First-principles data

formula & space group & case & functional & remark & result \\
\hline
wurtzite AlN & - & substitutional Sn on the Al site (Sn$_{Al}$), 1 in 24 & PBE+D3(BJ) & - & net spin magnetisation per cell 0.926 μ_B; highest spin magnetic moment among all atomic sites 0.143 μ_B \\
bixbyite In$_2$O$_3$ & - & neutral In vacancy (V$_{In}$) (site 2 of 2), 40-atom cell & AM05 & - & net spin magnetisation per cell 3 μ_B; highest spin magnetic moment among all atomic sites 0.330 μ_B \\
WSSe & - & Bi substituting for S in a sheet, 1 in 12 & HSE06 & doubtful & net spin magnetisation per cell 1 μ_B \\
Al$_3$Ga$_2$InN$_6$ & Cm, monoclinic & neutral Al vacancy (V$_{Al}$) (site 3 of 3), 36-atom cell & rSCAN & - & net spin magnetisation per cell 3 μ_B; highest spin magnetic moment among all atomic sites 0.538 μ_B \\
In2Al2As3Sb & R3m & neutral In-on-Sb antisite, 32-atom cell & PBEsol & doubtful & net spin magnetisation per cell 0.160 μ_B; highest spin magnetic moment among all atomic sites 0.012 μ_B \\
B$_3$P$_2$As & I$\bar{4}$m2, tetragonal & neutral B vacancy (V$_{B}$) (next to 4 P), 30-atom cell & LDA & doubtful: the moment doesn't fit the electron count, so bands are partly filled on this k-mesh & net spin magnetisation per cell 0.693 μ_B; highest spin magnetic moment among all atomic sites 0.111 μ_B \\
CuBa$_2$O$_2$Cl & R$\bar{3}$m, rhombohedral & neutral Cu vacancy (V$_{Cu}$), 24-atom cell & r2SCAN & - & net spin magnetisation per cell 1 μ_B; highest spin magnetic moment among all atomic sites 0.154 μ_B \\
Cs$_4$NCl & P$\bar{4}$3m, cubic & substitutional Si on the N site (Si$_{N}$), 1 in 4 & PBEsol & doubtful: the moment doesn't fit the electron count, so bands are partly filled on this k-mesh & net spin magnetisation per cell 1.317 μ_B; highest spin magnetic moment among all atomic sites 0.385 μ_B \\
Cd$_3$ZnMg$_2$O$_6$ & Cm, monoclinic & substitutional Ni on the Cd site (Ni$_{Cd}$) (site 2 of 3), 1 in 6 & PBEsol & - & net spin magnetisation per cell 2.042 μ_B; highest spin magnetic moment among all atomic sites 1.439 μ_B \\
YScInN3 & Imm2 & Ti substituting for In, under -1% of biaxial strain in the (100) plane, 1 in 5 & PBE & doubtful & net spin magnetisation per cell 0.291 μ_B; highest spin magnetic moment among all atomic sites 0.094 μ_B \\
NbTaLu$_2$O$_8$ & P2, monoclinic & substitutional N on the O site (N$_{O}$) (site 1 of 4), 1 in 16 & r2SCAN & - & net spin magnetisation per cell 1 μ_B; highest spin magnetic moment among all atomic sites 0.535 μ_B \\
Fe$_2$PCl & - & substitutional Si on the P site (Si$_{P}$) in a sheet, 11.1% Si & PBEsol & doubtful: differences from other cells or methods may come from unequal k-meshes, smearings or other settings & net spin magnetisation per cell 40.18 μ_B; highest spin magnetic moment among all atomic sites 2.145 μ_B \\
ordered Zr$_{0.25}$Ti$_{0.75}$O$_2$ & C222, orthorhombic & substitutional Nb on the Ti site (Nb$_{Ti}$) (site 2 of 2), 1 in 9 & PBE & doubtful & net spin magnetisation per cell 0.333 μ_B; highest spin magnetic moment among all atomic sites 0.045 μ_B \\
t-HfO$_2$ & - & neutral Hf vacancy (V$_{Hf}$), 24-atom cell & PBEsol & - & net spin magnetisation per cell 4 μ_B; highest spin magnetic moment among all atomic sites 0.603 μ_B \\
rhombohedral Al$_4$C$_3$ & R$\bar{3}$m, rhombohedral & neutral antisite C on the Al sublattice (C$_{Al}$) (4-fold site), under -1.5% of biaxial strain in the (0001) plane, 28-atom cell & TPSS & doubtful: the moment doesn't fit the electron count, so bands are partly filled on this k-mesh & net spin magnetisation per cell 0.896 μ_B; highest spin magnetic moment among all atomic sites 0.231 μ_B \\
stishovite (SiO$_2$) & - & substitutional F on the O site (F$_{O}$), under -3.6% of biaxial strain in the (001) plane, 1 in 16 & PBE+rVV10L & doubtful & net spin magnetisation per cell 0.001 μ_B; highest spin magnetic moment among all atomic sites 0.000 μ_B \\
rhombohedral Bi$_2$FeAlO$_6$ & No. 146 & substitutional germanium on the aluminum site, 1 in every 4 substituted & PBEsol & - & net spin magnetisation per cell 19 μ_B; highest spin magnetic moment among all atomic sites 3.888 μ_B \\
galena (PbS) & Fm$\bar{3}$m, cubic & neutral antisite S on the Pb sublattice (S$_{Pb}$), 32-atom cell & rSCAN & - & net spin magnetisation per cell 2 μ_B; highest spin magnetic moment among all atomic sites 0.602 μ_B \\
Al$_2$GaInN$_4$ & Cm, monoclinic & neutral Ga vacancy (V$_{Ga}$) (site 2 of 2), 32-atom cell & r2SCAN & - & net spin magnetisation per cell 3 μ_B; highest spin magnetic moment among all atomic sites 0.525 μ_B \\
ordered Mg$_{0.6}$Zn$_{0.4}$O & R$\bar{3}$m, rhombohedral & neutral Mg vacancy (V$_{Mg}$) (site 2 of 2), 40-atom cell & PBEsol & - & net spin magnetisation per cell 1.959 μ_B; highest spin magnetic moment among all atomic sites 0.236 μ_B \\
Ga$_3$P$_2$As & Cm, monoclinic & neutral Ga vacancy (V$_{Ga}$) (site 4 of 6), 36-atom cell & r2SCAN & - & net spin magnetisation per cell 0.997 μ_B; highest spin magnetic moment among all atomic sites 0.183 μ_B \\
AlGa$_3$In$_2$N$_6$ & P3m1, trigonal & neutral N vacancy (V$_{N}$) (site 3 of 6), 48-atom cell & optB88-vdW & doubtful & net spin magnetisation per cell 0.238 μ_B; highest spin magnetic moment among all atomic sites 0.042 μ_B \\
InGa2Al3Te6 & - & Zn substituting for Ga in a sheet, 1 in 6 & HSE03 & - & net spin magnetisation per cell 1 μ_B; highest spin magnetic moment among all atomic sites 0.089 μ_B \\
vacancy-ordered double perovskite Cs2SnCl6 & Fm-3m & Cr substituting for Sn, 1 in 4 & PBE & - & net spin magnetisation per cell 2 μ_B; highest spin magnetic moment among all atomic sites 1.928 μ_B \\